Calculated properties

Compound & Space group & Case & Functional & Remark & Result \\
\hline
Sr$_2$Au$_3$Ag & Cm & - & r2SCAN+SOC & - & electronic density of states near the Fermi level (within about 0.4 eV) 0.323 states/eV per atom \\
Ti12Hf3In & Imm2 & - & DFT (PBEsol) & - & electronic density of states near the Fermi level (within about 0.4 eV) 1.245 states/eV per atom; energy of mixing ΔE$_{mix}$ (reference states: Ti$_3$In and Ti$_3$Hf, both in space group P63/mmc) 21.34 meV atom⁻¹ \\
TaW & P$\bar{1}$ & - & HSE06 hybrid DFT & - & electronic density of states near the Fermi level (within about 0.4 eV) 0.592 states/eV per atom \\
Zr$_2$MoAu & P4/mmm & neutral antisite Mo on the Zr sublattice (MoZr), 32-atom cell & v2-sregTM & - & electronic density of states near the Fermi level (within about 0.4 eV) 0.804 states/eV per atom \\
Ti$_2$RuZn & P4/mmm & Ni substitutional on Zn (NiZn), 1 in 8 & DFT-LDA & - & electronic density of states near the Fermi level (within about 0.4 eV) 0.682 states/eV per atom \\
Ta$_4$Cr$_3$C$_7$ & R3 & Hf substitutional on Ta (HfTa) (site 1 of 2), 1 in 8 & HSE03 & - & electronic density of states near the Fermi level (within about 0.4 eV) 0.142 states/eV per atom; spin polarization ratio near the Fermi energy -0.23 %; net spin magnetic moment per cell 16.19 μ_B; largest atomic spin magnetic moment 2.568 μ_B \\
Co$_6$NiSi$_7$ & C2/m & - & DFT-LDA & - & electronic density of states near the Fermi level (within about 0.4 eV) 0.642 states/eV per atom; spin polarization ratio near the Fermi energy -23.67 %; largest atomic spin magnetic moment 0.527 μ_B \\
Ti$_6$PtGe$_2$ & P$\bar{6}$2m & - & optPBE-vdW & - & electronic density of states near the Fermi level (within about 0.4 eV) 1.052 states/eV per atom \\
Ba$_4$Pd$_3$ & I$\bar{4}$3d & neutral Pd vacancy (VPd), 28-atom cell & r2SCAN+SOC & - & electronic density of states near the Fermi level (within about 0.4 eV) 0.591 states/eV per atom \\
Ti$_2$AgAl$_3$ & R$\bar{3}$m & Hg substitutional on Al (HgAl), 1 in 12 & r2SCAN+D3(BJ) & - & electronic density of states near the Fermi level (within about 0.4 eV) 0.510 states/eV per atom; spin polarization ratio near the Fermi energy -28.77 %; net spin magnetic moment per cell 8.198 μ_B; largest atomic spin magnetic moment 0.919 μ_B \\
Ni$_3$Cu$_3$Al$_2$ & P3m1 & Pd substitutional on Ni (PdNi) (next to 12 Ni), 16.7% Pd & BLYP & - & electronic density of states near the Fermi level (within about 0.4 eV) 0.769 states/eV per atom; spin polarization ratio near the Fermi energy -28.24 %; net spin magnetic moment per cell 1.836 μ_B; largest atomic spin magnetic moment 0.585 μ_B \\
YbAg$_2$Si$_2$ & I4/mmm & Pb substitutional on Ag (PbAg), 1 in 10 & SCAN & doubtful & electronic density of states near the Fermi level (within about 0.4 eV) 0.236 states/eV per atom \\